Compound  Case  Functional  Remark  Result
LiC(112) (Immm) contacted by Ti2C(111) (Fd-3m)  -  r2SCAN+rVV10 with HSE06 band edges  this method failed a lab check: a barrier's change between two metals on one substrate  Schottky barrier height for electrons 0.51 eV; Schottky barrier height for holes 4.14 eV
Y3Ir/a-HfO2 stack  -  DFT (r2SCAN)  a learned potential made the glass; this method failed a lab check: effective work function on HfO₂  eWF 3.286 eV
Mo(110) on ThO2(111) (fluorite structure)  -  r2SCAN+rVV10 with HSE06 band edges  -  Schottky barrier height for electrons 1.95 eV
P21/c HfO2(10-1) on Fm-3m YN(100)  -  r2SCAN+rVV10 with HSE06 band edges  -  Ev(HfO2) - Ev(YN) -2.38 eV; Ec(HfO2) - Ec(YN) 2.22 eV
TiAl3(001) (I4/mmm) on top of Mg2NF(001) (I41/amd)  -  r2SCAN+rVV10  -  minimum distance across the interface d_min 2.08 Å; interface dipole potential step ΔV 2.55 eV
Ta3Cr/a-ZrO2 stack  -  r2SCAN with HSE06 band edges  a learned potential made the glass; doubtful  Schottky barrier height for holes 4.017 eV
CoAl on 4H-SiC(000-1)  -  DFT (r2SCAN)  -  interfacial energy 1.64 J m-2
Hf(0001) deposited on ThO2(110)  -  r2SCAN+rVV10  this method failed a lab check: a work of adhesion's change between two substrates  reversible work per unit area to separate the interface into two free surfaces 1.61 J m-2; W_adh (upper limit 2 × metal surface energy) 1.61 J m-2; contact angle 105 deg
RbO(001) (Immm) grown on AlGaAs2(100) (P-4m2) [zincblende (110)]  -  r2SCAN+rVV10 with HSE06 band edges  -  Ev(RbO) - Ev(AlGaAs2) 0.26 eV; Ec(RbO) - Ec(AlGaAs2) 2.01 eV
CaCN2(01-12) (R-3m) on top of ZnF2(110) (P42/mnm)  -  r2SCAN+rVV10  -  work per unit area to separate the interface into two free surfaces 0.66 J m-2; minimum distance across the interface d_min 1.98 Å; interface dipole potential step ΔV -0.81 eV
Fe3Hf/a-ZrO2 stack  -  DFT (r2SCAN)  a learned potential made the glass; this method failed a lab check: effective work function on HfO₂  eWF 3.881 eV
WN(0001) (P-6m2) on top of ScNbO4(110) (P2/c)  -  r2SCAN+rVV10  this method failed a lab check: work of separation  work per unit area to separate the interface into two free surfaces 2.25 J m-2
ZnGa2O4(110) (Fd-3m) grown on BAs(110) (F-43m)  -  r2SCAN+rVV10 with HSE06 band edges  -  Ev(ZnGa2O4) - Ev(BAs) -3.39 eV; Ec(ZnGa2O4) - Ec(BAs) -0.73 eV
K(110) on Ti2N(111) (anti-rutile structure)  -  r2SCAN+rVV10  -  reversible work per unit area to separate the interface into two free surfaces 0.77 J m-2; W_adh (upper limit 2 × metal surface energy) 0.26 J m-2; contact angle 0 deg; vertical distance across the interface 2.91 Å
Ni2B(101) (I4/mcm) on top of BaMg2As2(0001) (P-3m1)  -  r2SCAN+rVV10  -  minimum distance across the interface d_min 2.39 Å; interface dipole potential step ΔV 1.75 eV
InxAl1−xSb (x = 0.3125)/InxGa1−xAs (x = 0.625), coherently strained to (001)-oriented GaSb  -  HSE06 with spin–orbit coupling  -  Ec(In0.625Ga0.375As) - Ec(In0.3125Al0.6875Sb) -1.358 eV; Ev(In0.3125Al0.6875Sb) - Ev(In0.625Ga0.375As) 0.306 eV; computed bandgap of In0.3125Al0.6875Sb 1.220 eV; computed bandgap of In0.625Ga0.375As 0.168 eV
crystalline ReW on amorphous ZrO2 with 4.5 O/nm² between them  -  DFT (r2SCAN)  a learned potential made the glass  metal work function after separation from the dielectric 5.400 eV; W_sep (unrelaxed) 2.685 J m-2
TiAl(110) (P4/mmm) on top of Nb2B3(010) (Cmcm)  -  r2SCAN+rVV10  -  work per unit area to separate the interface into two free surfaces 3.71 J m-2; minimum distance across the interface d_min 2.50 Å; work function of TiAl minus that of Nb2B3 0.00 eV
CaF2(111) (Fm-3m) on top of CoSi2(111) (Fm-3m)  -  r2SCAN+rVV10  an idealized interface; this method failed its lab check  ion-clamped inverse interfacial capacitance Ci⁻¹ 0.3 m²/F; clamped-ion equivalent oxide thickness change ΔEOT 0.1 Å
Ag(001) deposited on MoN-terminated MoN(11−20)  -  r2SCAN+rVV10  -  reversible work per unit area to separate the interface into two free surfaces 2.22 J m-2; W_adh (upper limit 2 × metal surface energy) 2.22 J m-2; contact angle 44 deg; vertical distance across the interface 2.28 Å
BaMg2P2(0001) (P-3m1) contacted by Cr2AlC(0001) (P63/mmc)  -  r2SCAN+rVV10 with HSE06 band edges  this method failed a lab check: a barrier's change between two metals on one substrate  Schottky barrier height for electrons -0.01 eV; Schottky barrier height for holes 1.76 eV
MgAl2O4(110) (Fd-3m) on top of IrO2(100) (P42/mnm)  -  r2SCAN+rVV10  this method missed its lab check  bulk static dielectric constant of the film material along the film normal 7.88; bulk high-frequency dielectric constant of the film material along the film normal 2.94
Pm-3m PbTiO3(100) on Fm-3m SrO(100)  -  r2SCAN+rVV10  -  work per unit area to separate the interface into two free surfaces 1.44 J m-2; minimum distance across the interface d_min 1.83 Å; interface dipole potential step ΔV 1.55 eV
LuTaO4(010) (P2/c) contacted by Ni2Si(100) (Pnma)  -  r2SCAN+rVV10 with HSE06 band edges  this method failed a lab check: a barrier's change between two metals on one substrate  Schottky barrier height for electrons 0.92 eV; Schottky barrier height for holes 4.79 eV
Pt in place of Ti at the interface of C49-TiSi2(010) on Si(001)  1.69×10¹⁴ per cm²  hybrid DFT (HSE06)  another sort of site lies lower; an idealized interface; the same calculation in r2SCAN failed its lab check  change in n-type Schottky barrier height (doped − undoped) 0.19 eV
Pmn21 WTe2(001) on Pmc21 AlGaN2(010) [wurtzite (10-10)]  -  r2SCAN+rVV10 with HSE06 band edges  this method failed a lab check: a barrier's change between two metals on one substrate  Schottky barrier height for electrons 2.31 eV; Schottky barrier height for holes 2.08 eV
Ta3Ag on amorphous SiO2  -  DFT (r2SCAN)  a learned potential made the glass  eWF 3.882 eV; metal work function after separation from the dielectric 3.844 eV; W_sep (unrelaxed) 1.208 J m-2
Cu(100)–monolayer α-In2Se3 (tetrahedral In down) interface  -  r2SCAN+rVV10 with HSE06 band edges  this method failed a lab check: a barrier's change between two contacts, against spectra  Schottky barrier height for electrons 0.252 eV; Schottky barrier height for holes 1.286 eV
WS2(0001) (P63/mmc) contacted by Pd2Si(0001) (P-62m)  -  r2SCAN+rVV10 with HSE06 band edges  this method failed a lab check: a barrier's change between two metals on one substrate  Schottky barrier height for electrons 0.53 eV; Schottky barrier height for holes 0.97 eV
Nb5Si3(110) (I4/mcm) on top of Ag(111) (Fm-3m)  -  r2SCAN+rVV10  -  work per unit area to separate the interface into two free surfaces 2.69 J m-2; minimum distance across the interface d_min 2.62 Å; work function of Nb5Si3 minus that of Ag -0.45 eV
largely disordered BePt/a-HfO2 stack, with 7 interfacial O atoms per nm²  -  r2SCAN with HSE06 band edges  a learned potential made the glass; doubtful  Schottky barrier height for holes 2.787 eV
SrN2O6(100) (Pa-3) on top of InPO4(011) (Cmcm)  -  r2SCAN+rVV10  -  work per unit area to separate the interface into two free surfaces 0.88 J m-2; minimum distance across the interface d_min 2.22 Å; interface dipole potential step ΔV -0.05 eV